Calculated properties

Q: What does PBEsol give for a neutral C vacancy (site 2 of 4) in SnSi6C4Ge3 (Cm) (supercell of 42 atoms)?
A: The density of states within about 0.4 eV of the Fermi level is 0.196 states/eV per atom.